Cu2AsS4 (space group I-42m) was studied in r²SCAN, where its E_form equals -0.2 eV/atom.

Pd14FeTa (space group P4/mmm, #123) was studied in r²SCAN, where its E_form equals -0.2 eV/atom.

Sr2TeSe (space group R3m, #160) was studied in r2SCAN+rVV10, where its E_form equals -2.1 eV/atom.

Within r²SCAN, In6NiLa (space group P4/mmm, #123) is found to have an E_form of -0.3 eV/atom.

Within r2SCAN+U, Pu2NpK3O9 (space group Cm, #8) is found to have an E_form of -2.9 eV/atom.

SnIn2S4 (space group Pnma, #62) was studied in r²SCAN, where its E_form equals -0.7 eV/atom.

MgTiPtZn (space group F-43m) was studied in r²SCAN, where its E_form equals -0.6 eV/atom.

Ru2ZnSb (space group Fm-3m) was studied in r²SCAN, where its E_form equals -0.1 eV/atom.

Within r²SCAN, SnAlS2 (space group I4/mcm, #140) is found to have an E_form of -0.8 eV/atom.

GaIrMn2 (space group P4/mmm, #123) was studied in r²SCAN, where its E_form equals -0.4 eV/atom.

Within r2SCAN+rVV10, MnPb4S5 (space group I4, #79) is found to have an E_form of -0.7 eV/atom.

RaAsS3 (space group P2_1/c, #14) was studied in r2SCAN+rVV10, where its E_form equals -1.1 eV/atom.

Within r2SCAN+U, MoFeO4 (space group C2, #5) is found to have an E_form of -1.8 eV/atom. Experimentally, MoFeO4 (phase not stated) has a formation enthalpy of -1.8569 eV/atom (298 K).

Al5Ag5Ca2 (space group Pmmm, #47) was studied in r²SCAN, where its E_form equals -0.3 eV/atom.

Ca3Pd3Ag (space group Cmcm) was studied in r²SCAN, where its E_form equals -0.6 eV/atom.

Within r²SCAN, NiMn3Nb2 (space group R-3m, #166) is found to have an E_form of -0.1 eV/atom.

Within r²SCAN, OsNb2B2 (space group P4/mnc, #128) is found to have an E_form of -0.7 eV/atom.

Within r2SCAN+rVV10, IrTe2Br (space group R3m, #160) is found to have an E_form of -0.3 eV/atom.

InCuHf (space group P6_3mc, #186) was studied in r²SCAN, where its E_form equals -0.2 eV/atom.

Within r²SCAN, AlY4Ge8 (space group Pmm2, #25) is found to have an E_form of -0.6 eV/atom.

Within r²SCAN, Ba2PdPt2 (space group C2/c) is found to have an E_form of -0.8 eV/atom.

PuCoTlS3 (space group P2_1/m, #11) was studied in r²SCAN, where its E_form equals -1.1 eV/atom.

UNa2Po3 (space group C2/m, #12) was studied in r2SCAN+rVV10, where its E_form equals -0.9 eV/atom.

Nd3Au3Sb4 (space group I-43d) was studied in r2SCAN+rVV10, where its E_form equals -1.0 eV/atom.

Zn4YSr3 (space group P4/mmm, #123) was studied in r²SCAN, where its E_form equals -0.2 eV/atom.

Within r²SCAN, AuNi2La6 (space group Immm, #71) is found to have an E_form of -0.3 eV/atom.

VAu2Br6 (space group C2/c, #15) was studied in r2SCAN+U+rVV10, where its E_form equals -0.4 eV/atom.

Mg3Tb (space group Fm-3m, #225) was studied in r²SCAN, where its E_form equals -0.1 eV/atom.

Within r2SCAN+rVV10, CrCsP2Se4S3 (space group C2, #5) is found to have an E_form of -0.6 eV/atom.

Au2BaTe2 (space group Pnma, #62) was studied in r2SCAN+rVV10, where its E_form equals -0.8 eV/atom.

Within r²SCAN, RhIr2Zn3Ga3 (space group P-62m) is found to have an E_form of -0.4 eV/atom.

Within r²SCAN, Zn4PtNi3 (space group Pmmm, #47) is found to have an E_form of -0.3 eV/atom.